Within PBEsol, WReS2Se2 (P-6m2, no. 187) (P = 6 GPa) is found to have a spin polarisation near the Fermi level of 12.45 % and a largest spin moment on one atom of 0.148 μB.
WMoO6 (P4mm) was studied in LDA (remark: doubtful: it includes the strain energy of another functional's geometry), where its formation energy equals -2.3 eV per atom.
Be3ZnSe4 (P-43m) was studied in PET-OMat-S (machine-learned potential), where its longitudinal speed of sound in a polycrystal equals 5.310 km/s, its transverse speed of sound in a polycrystal equals 3.120 km/s and its elastic Debye temperature equals 386.8 K.
HfZr3Si4 (Pm) (on the lattice of HfTi3Si4) was studied in PBEsol, where its density of states within about 0.2 eV of the Fermi level equals 0.226 states/eV per atom.
CPb3 (P-4m2, no. 115) (biaxially strained by +3% in the (001) plane, cell otherwise fixed) was studied in PBEsol (remark: doubtful), where its energy relative to the unstrained cell equals 12.53 meV/atom.
Within PBE, BaZrTe3 (barium zirconium telluride) (P63/mmc, no. 194) is found to have a density of 5.809 g/cm³, a mean distance to the nearest neighbour of 3.106 Å, a lattice constant a of 7.786 Å, a lattice constant c of 6.658 Å and a mean distance from the Te site to its 2 nearest neighbours of 2.909 Å.
Within LDA, RuGe (ruthenium germanide) (Pm-3m, no. 221) is found to have a shear modulus (Hill average) of 84.45 GPa, a Young's modulus (Hill average) of 227.8 GPa, an elastic constant C11 of 458.3 GPa, an elastic constant C12 of 147.9 GPa, an elastic constant C44 of 54.80 GPa and a Poisson's ratio (Hill average) of 0.349.
Within r2SCAN+rVV10, L10 NiAu (FM) (remark: doubtful: it includes the strain energy of another functional's geometry) is found to have a formation energy of 0.1 eV per atom.
Zr3HfO8 (zirconium hafnium oxide) (P4/mmm, no. 123) (P = 3 GPa) was studied in LDA (remark: doubtful), where its hole mass (harmonic mean over directions) equals 0.706 m_e.
CeMo2CSi2 (P4/mmm, no. 123) (+1.5% biaxial strain parallel to (110)) was studied in MACE-MPA-0 (machine-learned potential), where its volume equals 16 Å³ per atom.
TiPBr (P-6m2, no. 187) (+1.5% biaxial strain parallel to (0001)) was studied in LDA, where its lowest optical phonon at the zone centre (negative if imaginary) equals 13.69 cm⁻¹.
Within PBEsol, titanium nitride bromide (TiNBr) (Cmmm, no. 65) (P = 6 GPa) is found to have a density of states within about 0.2 eV of the Fermi level of 0.270 states/eV per atom.
WMo3O12 (tungsten molybdenum oxide) (Pm, no. 6) (biaxially strained by +1.5% in the (001) plane, cell otherwise fixed) was studied in rVV10, where its mean distance to the nearest neighbour equals 1.788 Å, its shortest distance from W to its first shell of neighbours equals 1.711 Å and its longest distance from W to its first shell of neighbours equals 2.178 Å.
Within PBEsol, Ga2AlP3 (Cmc21) (Cmc21 order with 44% unlike pairs) is found to have a volume of 20 Å³ per atom.
Zn2SSe (P3m1, no. 156) (-3.6% biaxial strain parallel to (0001)) was studied in HSE06@PBE, where its theoretical smallest direct gap equals 2.547 eV.
Within LDA, NbNiAl2 (I-4m2) (remark: without LO-TO splitting) is found to have a highest zone-center phonon frequency of 378 cm⁻¹.